Computed values

r²SCAN run on InB2P2As (space group No. 156) finished: lattice parameter along the a axis = 3.549 Å, unit cell dimension c = 9.097 Å
PET-OMat-S (machine-learned potential) run on (100) SrNbIr surface (space group No. 129), 4.5 Å thin film finished: surface energy per unit area = 1.04 J/m2
vdW-DF-cx run on davemaoite (CaSiO3) (space group No. 221), Co dopant on a Ca site (CoCa), 1 of 7 replaced finished: total spin moment per cell = 3 μ_B, largest local magnetic moment (spin contribution) = 2.620 μ_B
HSE06 run on Mg2HgZnS4 (space group I-42m) finished: formation energy = -1.06 eV per atom
OFR2 run on Y2MnZrS6 (space group No. 146), neutral Zr-on-Y antisite (ZrY) (site 2 of 2), 30 atoms/cell finished: total spin moment per cell = 13.98 μ_B, largest local magnetic moment (spin contribution) = 4.339 μ_B
TASK run on VInSbF6 (space group No. 143), neutral vacancy on the F sublattice (v_{F}) (2-fold site), 27 atoms/cell finished: total spin moment per cell = 8 μ_B, largest local magnetic moment (spin contribution) = 2.733 μ_B
r²SCAN run on Ag6GeSO8 (space group I41/amd), Cd substituting for Ag (4-fold site), 1 in 12 finished: lattice parameter along the a axis = 6.963 Å, unit cell dimension c = 18.49 Å, mean dopant–neighbour distance over the 4 closest atoms = 2.378 Å, relative change in volume per atom = 0.526 %
HSE06 run on (11-20) Hf2CSe surface (space group No. 194), 5.1 Å thin film (remark: doubtful) finished: N(E) within ~0.2 eV of EF = 0.441 states/eV per atom
PBEsol run on InAl2NP2 (space group No. 44), neutral vacancy on the Al sublattice (VAl), 30 atoms/cell finished: theoretical occupied-unoccupied gap = 0.000 eV
MACE-MPA-0 (machine-learned potential) run on zinc-blende BeSe (space group No. 216), P dopant on a Be site (PBe), 1 of 27 replaced finished: substitution energy = 4.19 eV
HSE06 run on (010) AuAsTe surface (space group No. 62), 9.0 Å thin film finished: theoretical Eg^dir = 0.196 eV
HSE06 run on La2RuAgC (space group P4/mmm), neutral La-on-Ru antisite, 30-atom cell, from the pure elements (remark: doubtful: it includes the strain energy of another functional's geometry) finished: ΔEf = 3.66 eV
N12 run on (010) Ba2GeO2S2 surface (space group No. 11), 6.1 Å thin film finished: electron affinity (EA) = 1.85 eV
PBEsol run on YBiO3 (space group No. 15), As dopant on a Bi site (AsBi), 1 of 8 replaced finished: substitution energy = -0.17 eV
HSE06 run on LaAuS2 (space group Pc), As substituting for S (next to 2 Au), 1 in 16 finished: lattice parameter along the a axis = 4.483 Å, b lattice parameter = 9.356 Å, unit cell dimension c = 7.115 Å, mean dopant–neighbour distance over the 2 closest atoms = 2.379 Å, relative change in volume per atom = 0.825 %
PET-OMat-S (machine-learned potential) run on RuCo2Ni3Al6 (space group No. 107), neutral Co-on-Ni antisite (CoNi) (site 3 of 3), 24-atom supercell, elemental reference states finished: ΔEf = 0.11 eV
HSE06 run on (100) ordered Hf0.5Zr0.5TaSi surface (space group No. 107), 9.5 Å thin film (remark: doubtful: it includes the strain energy of another functional's geometry) finished: surface energy per unit area = 2.67 J/m2
r²SCAN run on alpha-NiMoO4 (space group No. 12), Zn dopant on a Ni site (ZnNi) (site 2 of 2), 1 of 4 replaced finished: lattice parameter along the a axis = 9.615 Å, b lattice parameter = 8.782 Å, unit cell dimension c = 7.632 Å, mean dopant–neighbour distance over the 6 closest atoms = 2.071 Å, relative change in volume per atom = 1.001 %
rVV10 run on Hf4ZrS4Se6 (space group Cm) finished: directional harmonic mean hole mass ⟨1/mh*⟩⁻¹ = 0.354 mₑ, G_Hill = 23.38 GPa, modulus of elasticity (Hill average) = 57.82 GPa, isotropic Poisson ratio (VRH) = 0.237
LDA run on GaAl6P3As4 (space group P-1), neutral P-on-As antisite (next to 5 Al and 1 Ga), 28-atom cell, from the pure elements (remark: doubtful: it includes the strain energy of another functional's geometry) finished: ΔEf = -0.16 eV
rev-vdW-DF2+SOC run on VS2 (space group No. 64), 2D sheet, 1-layer finished: N(E) within ~0.2 eV of EF = 0.500 states/eV per atom, largest local magnetic moment (spin contribution) = 0.793 μ_B, maximum absolute local orbital moment = 0.001 μ_B
r²SCAN run on (110) Zr2Ti2CrN5 surface (space group No. 139), 6.6 Å thin film finished: workfunction = 2.59 eV
LDA run on Al3P2As (space group No. 4), Sn dopant on a P site (SnP) (site 2 of 2), 1 of 16 replaced (remark: doubtful: it includes the strain energy of another functional's geometry) finished: substitution energy = 2.77 eV
LDA run on ordered W0.5Mo0.5SSe (space group No. 26), 2D sheet, 1-layer finished: directional harmonic mean hole mass ⟨1/mh*⟩⁻¹ = 0.507 mₑ
PBEsol+DMFT run on VIn4 (space group No. 229) finished: long-time d-shell moment in the paramagnet (maximum over sites) = 1.098 μ_B, instantaneous d-shell moment (maximum over sites) = 2.173 μ_B, m*/m_band = 1.877
PBEsol run on (100) SrMg2InSn surface (space group No. 107), 4.7 Å thin film finished: workfunction = 3.47 eV
r²SCAN run on Sc4IrCu2Zn (space group R-3m) finished: cell volume per atom = 17.2 Å^3/atom
HSE06 run on Pb7Se3Te4 (space group No. 8), neutral vacancy on the Se sublattice (VSe) (site 2 of 3), 42-atom supercell, elemental reference states (remark: doubtful: it includes the strain energy of another functional's geometry) finished: ΔEf = 2.49 eV
SevenNet-0+D3(BJ) (machine-learned potential) run on Mg2PbF6 (space group No. 162) (remark: without LO-TO splitting) finished: top zone-centre optical mode = 423 1/cm
LDA run on Ni12AlSi3 (space group P4/mmm), Pt substituting for Ni (site 3 of 5), 8.33% Pt finished: N(E) within ~0.4 eV of EF = 0.774 states/eV per atom
PBEsol run on ScCuSe2, (110) slab, approximately 11 Å thick, indexed in the ordered unit cell, with S on the outermost Se sites finished: VBM depth below vacuum = 5.14 eV
r2SCAN+D3(BJ) run on Ir5ZnAl4 (space group No. 123) finished: theoretical band gap Eg = 0.00 eV